Simulation summary

We ran DFT (r2SCAN) on Hf2RhZn in P4/mmm and found that its resistivity–mean free path product along the worst axis is 14.3 ×10⁻¹⁶ Ω m².
We ran r²SCAN+rVV10 on PuBi<sub>2</sub> in Cmcm and found that its resistivity–mean free path product along the worst axis is 88.1 ×10⁻¹⁶ Ω m².